compound, symmetry, case, method, ionization energy [eV]
Nb2Ru3Ge2, R3m, "(10-11) surface, ending in Ge over Ru, Nb, Ru, Ge and Ru, from the bulk band edges", hybrid DFT (HSE06), 4.61
NiSi₆₄ (111), P4̄3m, "terminated by 16 Si over 16 Si and Ni, from the bulk band edges", DFT (r2SCAN), 4.96
InCr₅Se₈ (401̄), Cm, "terminated by Se over Cr, Se, 2 Se, Cr and In, from the bulk band edges", DFT (r2SCAN), 5.58
hexagonal elpasolite Cs2NaAlF6, R-3m, "(0001) surface, ending in half a plane of Na over Cs, from the bulk band edges", hybrid DFT (HSE06), 7.65
Mg6SiO8, Fm-3m, "(100) surface, ending in Mg2SiO4 over O, from the bulk band edges", DFT (r2SCAN), 6.25
CaCrSi₄O₁₀ (001), P4/ncc, "terminated by a half-occupied layer of Ca over CrO₄, from the bulk band edges", r2SCAN+U, 4.01
Bi2ZnF12, P-1, "(011) surface, ending in F over F and F, from the bulk band edges", r2SCAN+rVV10, 11.13
MgCr2O4, Cmcm, "(130) surface, ending in O over Mg, from the bulk band edges", r2SCAN+U, 4.65
CaFeOSe (130), Cmc2₁, "terminated by O over Fe, from the bulk band edges", DFT (r2SCAN), 4.02
C12H10N2O4SZn, C2/c, "(001) surface, ending in H over C, from the bulk band edges", r2SCAN+rVV10, 6.01
SrZnPF (102), P4/nmm, "terminated by ZnF over SrP, from the bulk band edges", DFT (r2SCAN), 3.80
Ca₃ZnO₄ (111), P4/mmm, "terminated by CaO over CaO and ZnO, from the bulk band edges", hybrid DFT (HSE06), 4.77
Sr₂YGaTe₅ (010), Cmc2₁, "terminated by a half-occupied layer of Te over Te, from the bulk band edges", hybrid DFT (HSE06), 5.98
C₃₀H₂₆Cu₃N₄O₁₀ (111̄), P1̄, "terminated by H (out of C₂H₂) over COH₃ (out of C₂O₃H₄), H, CO₂H (out of C₂O₃H₄), 2 C, O, CuH, H, C₂H (out of C₂H₂) and C₃NH, from the bulk band edges", r2SCAN+rVV10, 4.75
CuGaTeSe, Cc, "(11-1) surface, ending in Cu over Se, from the bulk band edges", hybrid DFT (HSE06), 5.45
Hf₂Pt₂InSb (101), I4̄2d, "terminated by a half-occupied layer of Pt over HfSb, from the bulk band edges", hybrid DFT (HSE06), 4.43